First-principles data

## double perovskite La₂LiO₆Ru, neutral Va(La) defect, 40-atom cell
r²SCAN+D3(BJ) results
remark: not the ground state
net spin moment of the cell: 9 μB
largest spin moment on one atom: 1.506 μB